Calculated properties

The band of the Si-O stretch of OH bonded to Si (mixed with the motion of the slab's own bonds; bend of OH bonded to Si; 6 modes per cell) at the reacting site after the step O-SiMe3* + WF6 → O-WF5* + SiMe3F (earlier: SiMe3(NMe2) binds at O-H and loses NMe2 as HNMe2) on α-cristobalite SiO2(101) with 4.9 single silanols per nm² (1.6 nm² cell) was studied in r2SCAN+rVV10 (remark: such values missed their lab check in r2SCAN+rVV10; the product may have lower forms), where its harmonic wavenumber (intensity-weighted mean) equals 970 cm-1 and its harmonic wavenumber with D in place of H equals 943 cm-1.